| compound | symmetry | system | theory | remark | result |
|---|---|---|---|---|---|
| triclinic Nb5S2 | #2 | neutral Vac_{Nb} center (4-fold site), 28 atoms per supercell | WC | - | density of states within about 0.4 eV of the Fermi level 0.749 states/eV per atom |
| monoclinic ordered CdS0.75Te0.25 | #6 | - | HSE06 | - | calculated widest gap near the Fermi level 1.242 eV; calculated gap between filled and empty levels 1.242 eV |
| orthorhombic Ca5Ga2Mg | #69 | neutral Vac_{Mg} center, 32 atoms per supercell | r2SCAN | - | mean outward shift of the defect site's first shell of neighbours 0.008 Å; largest shift of a host atom 0.122 Å |
| BaMn3As3 | P63/m | (0001) surface, 6.1 Å film | r2SCAN | - | calculated band gap 0.18 eV |
| monoclinic MoNi4Ru3 | #8 | neutral Vac_{Ru} center (next to 3 Mo, 3 Ni and 6 Ru), 24 atoms per supercell | PBEsol | - | density of states within about 0.4 eV of the Fermi level 1.317 states/eV per atom |
| tetragonal MoNi2Pt | #139 | neutral Vac_{Pt} center, 32 atoms per supercell | r2SCAN | - | mean outward shift of the defect site's first shell of neighbours -0.087 Å; largest shift of a host atom 0.099 Å |
| TiIr2Cu | P4/mmm | Pd substituting for Cu, 1 in 8 | PBEsol | - | density of states within about 0.4 eV of the Fermi level 0.703 states/eV per atom |
| InAl2C | P63/mmc | - | r2SCAN | - | density of states within about 0.2 eV of the Fermi level 0.131 states/eV per atom; shear modulus (Hill average) 64.11 GPa; Young's modulus (Hill average) 160.7 GPa; elastic constant C11 264.0 GPa; elastic constant C12 73.13 GPa; elastic constant C13 16.55 GPa |
| triclinic Ba5Ca4Sr4 | #2 | Mg_{Sr} center, 1 of 8 replaced | r²SCAN+SOC | doubtful: it includes the strain energy of another functional's geometry | substitution energy 0.20 eV |
| Pd3NiGe4 | Pm | As substituting for Ge (next to 2 Ge, 2 Ni and 4 Pd), 1 in 16 | r2SCAN | - | substitution energy 0.23 eV |
| trigonal ordered Cd0.5Zn0.5S0.75Te0.25 | #156 | Se_{Te} center (next to 1 Cd and 3 Zn), 1 of 6 replaced | r²SCAN+D4 | - | calculated gap between filled and empty levels 0.028 eV |
| tetragonal BaO4Pb2Pd | #139 | - | PBEsol | - | reflectance at 589 nm 34.03 %; refractive index at 589 nm 3.593; extinction coefficient at 589 nm 0.832; refractive index at 193 nm 1.179; extinction coefficient at 193 nm 1.778 |
| Au5Ag | Amm2 | neutral B interstitial, 36-atom cell, Ag-rich | OFR2 | doubtful: it includes the strain energy of another functional's geometry | formation energy 1.07 eV |
| triclinic As6GaIn6P | #1 | neutral Vac_{In} center (site 4 of 6), 42 atoms per supercell | SOGGA11 | - | net spin moment of the cell 1.006 μB; largest spin moment on one atom 0.257 μB |
| Sc2Ni2Si | Immm | (100) surface, 7.8 Å film | r2SCAN | - | mean distance to the nearest neighbour 2.449 Å; distance between the film's outermost nuclei 5.919 Å; shortest distance between two atoms 2.291 Å |
| cubic AgAlAuY | #216 | (110) face, d_slab = 7.1 Å | TASK | - | density of states within about 0.2 eV of the Fermi level 0.607 states/eV per atom |
| Nb2RhS6 | - | neutral Vac_{Rh} center in a sheet, 45 atoms per supercell | r2SCAN | - | density of states within about 0.4 eV of the Fermi level 0.387 states/eV per atom |
| YPt2In | P21/m | (100) surface, 10.5 Å film | r²SCAN+SOC | doubtful | density of states within about 0.2 eV of the Fermi level 0.483 states/eV per atom |
| CoAsTe | P213 | S substituting for As, 1 in 16 | LDA | doubtful: it includes the strain energy of another functional's geometry | substitution energy -0.23 eV |
| tetragonal AgAl5Ni4 | #123 | (110) face, d_slab = 8.1 Å | PBEsol | - | work function 4.72 eV |
| rhombohedral MoO11Ta2W | #160 | nanosheet, layer count 1 | optB88-vdW | doubtful | electron affinity 6.10 eV |
| tetragonal CuTiZr | #129 | (100) face, d_slab = 7.6 Å | HISS | - | density of states within about 0.2 eV of the Fermi level 0.637 states/eV per atom |
| tetragonal ordered Mg1.5Zn0.5In | #123 | (110) face, d_slab = 4.4 Å | PBEsol | - | density of states within about 0.2 eV of the Fermi level 0.553 states/eV per atom |
| hexagonal Ca2Pd3Sb | #194 | - | HSE06 | - | density of states within about 0.4 eV of the Fermi level 0.428 states/eV per atom |
| orthorhombic AgAsLa2 | #63 | - | HSE06 | - | density of states within about 0.2 eV of the Fermi level 0.479 states/eV per atom |
| monoclinic Al6MoNb | #12 | - | HSE06 | - | density of states within about 0.2 eV of the Fermi level 0.114 states/eV per atom; spin polarisation near the Fermi level 12.61 %; largest spin moment on one atom 0.595 μB |
| orthorhombic InS | #58 | Ca_{In} center, 1 of 16 replaced | r2SCAN | - | substitution energy -1.31 eV |
| tetragonal GaSc5Te4 | #87 | neutral Vac_{Te} center, 30-atom supercell, elemental reference states | r²SCAN+SOC | doubtful: it includes the strain energy of another functional's geometry | formation energy 3.91 eV |
| orthorhombic CoGa2 | #63 | (001) face, d_slab = 12.1 Å | PET-OMat-S (machine-learned potential) | - | surface energy 1.22 J/m2 |
| Ba2SrCaTi4O12 | I4mm | - | r2SCAN | doubtful | hole mass (harmonic mean over directions) 1.367 m_e |
| tetragonal PtTaZn2 | #99 | (110) face, d_slab = 8.0 Å | r²SCAN+rVV10+SOC | - | surface energy 2.16 J/m2 |
| CoZnSb | F-43m | neutral Co vacancy, 24-atom cell | PBEsol | - | density of states within about 0.4 eV of the Fermi level 0.692 states/eV per atom |